Al1 Cl6 Cr1 (space group #5) by spin-polarised G₀W₀@HSE06 (with r2SCAN+U's spin-orbit coupling added) -> splitting between majority- and minority-spin CBMs (HSE06-based G0W0, SOC included) 1.04 eV, SOC-corrected G₀W₀ bandgap (HSE06 starting point) 5.47 eV, offset of the lowest unoccupied d level above the conduction band edge from HSE06-based G₀W₀ including spin-orbit coupling 0.00 eV
Cr2 O5 Ti1 (space group #63) by HSE -> calculated minimum direct band gap 3.09 eV
Cs2 F6 K1 Sb1 (space group #225) by AFQMC on cohesion (with the RPA's size correction) -> atomisation energy per atom calculated with AFQMC 3.816 eV atom⁻¹, relative correlation contribution to the cohesive energy 38 %
Mn2Pd3CuIn2 (space group R3m) by r²SCAN -> G 41 GPa, E 110 GPa
Al1 Bi1 S2 (space group #13) by r²SCAN -> G 26 GPa, E 70 GPa
Co3 Ni13 (space group #38) by r²SCAN -> net magnetic moment μ 0.94 Bohr magnetons per atom
F6 Ir1 Sr1 (space group #148) by r²SCAN (remark: the magnetic order is undecided) -> net magnetic moment μ 0.12 Bohr magnetons per atom
Cu1 Mg9 O10 (space group #12) by r2SCAN+U -> net magnetic moment μ 0.00 Bohr magnetons per atom
B2 Ba3 O12 Ti3 (space group #189) by r²SCAN -> ΔEf -3.21 eV atom⁻¹
Au1 Ga1 (space group #62) by GGA-PBEsol -> G 27 GPa, E 74 GPa
Ba1 O6 Si1 Te1 (space group #149) by r2SCAN+rVV10, harmonic -> r2SCAN frequency of the lowest optical mode at Γ (negative values denote imaginary frequencies) 98 cm⁻¹, highest optical phonon frequency at the Gamma point calculated with r2SCAN without LO/TO splitting 751 cm⁻¹, r2SCAN minimum phonon frequency ω_min over cell-doubling modes (< 0 if imaginary) 58 cm⁻¹, largest imaginary phonon frequency (r2SCAN, given as negative, 0 if none) 0 cm⁻¹, r²SCAN maximum phonon frequency ω_max 820 cm⁻¹, avg. phonon freq. (DFT, r2SCAN) 428 cm⁻¹
Ca1 Li1 P1 (space group #62) by diffusion Monte Carlo on cohesion (with LDA's fixed nodes) -> E_coh (DMC) 3.45 eV atom⁻¹
cubic Laves phase TaCo2 by r²SCAN -> ΔEf -0.10 eV atom⁻¹
KCu4P2 (space group R-3m), no spin by r²SCAN -> cell volume per atom 16.5 Å3/atom
In4 Ni4 Sr3 (space group #217) by r²SCAN -> compression modulus 66 GPa
AgAlTeSe (space group Cc), (20-1) surface by r²SCAN -> surface energy σ 0.36 J/m2